First-principles data

crystal  space group  theory  bulk modulus B [GPa]
LiFeF6  R-3  DFT-PBEsol  16
HfSi  Cmcm  DFT-PBEsol  163